Computed values

crystal  symmetry  functional  anisotropic Eliashberg T_c [K]
hexagonal La2Mg3Al  #194  anisotropic Eliashberg theory in PBEsol  5.7
rhombohedral CaLa3H2  #166  anisotropic Eliashberg theory in PBEsol  5.6